| Crystal | System | Functional | Remark | Result |
|---|---|---|---|---|
| (0001)-oriented LaF3 surface | ligand transfer F* + GaCl3 → Cl* + GaFCl2, which hands Cl to a top La atom (originally bonded to 9 F), surface area of 1.33 nm² per cell | r2SCAN+rVV10 | - | q_Bader(La, reacting atom) at the TS 2.35 e; q_Bader(F, reacting atom) at the TS -0.79 e; q_Bader(Ga, reacting atom) at the TS 1.83 e; q_Bader(Cl, reacting atom) at the TS -0.73 e |
| bare (0001) surface of hexagonal La2O3 | etch step CHF3(g) → CHF2 (on 1 La and 1 O) + F (on 3 La), with the surface's La-O formed (CHF3 breaking its C-F bond), simulation cell of 1.20 nm² | r2SCAN+rVV10 | charges from the smooth valence density | QTAIM charge of the reacting La atom in the transition state 2.11 e; QTAIM charge of the reacting O atom in the transition state -1.22 e; QTAIM charge of the reacting C atom in the transition state 1.52 e; QTAIM charge of the reacting F atom in the transition state -0.68 e |